{"compound": "monoclinic GeO7Sc2Si", "space_group": "Cm, no. 8", "method": "DFT (PBE)", "theoretical energy band gap [eV]": 4.39}
{"compound": "Al2NP", "space_group": "R3m", "method": "rSCAN", "remark": "doubtful: it includes the strain energy of another functional's geometry", "formation enthalpy [eV per atom]": -0.85}